Simulation summary

* monoclinic zirconium oxide, Si-on-Zr substitution next to an Y-on-Zr substitution, charge 0, spin 1/2, about C1 symmetry, nucleus: Zr with 7 O at 2.05 to 2.27 Å, 2.27 Å from the atom with the most spin: DD-PBE0 on HSE06 geometries (remark: a lower, rearranged state exists; the isotropic part is numerically unsure by about 3 MHz; the isotropic part lacks core polarization) isotropic component of the ⁹¹Zr hyperfine tensor 5.81 MHz